Simulation summary

Task: estimate the r2SCAN+rVV10 result for the reaction Ta-O + H2 → Ta-H + H-O of one molecule with one Ta-O bond in amorphous Ta2O5 (at one 1.92 Å bond picked for a low transition state, with the attacked Ta bonded to 5 O, and the leaving O to 2 Ta at an angle of 132° to the bond, in the product) (remark: a learned potential made the glass; reducing the cations instead may be far more favourable; the attacked bond doesn't fully break).
Answer: Ta–O distance (attacked atom to leaving atom) 2.21 Å, Ta(attacked)–H(attacking, from the molecule) distance 1.75 Å, distance between the molecule's attacking and transferred hydrogen atoms 2.46 Å and leaving O–transferred H separation 0.98 Å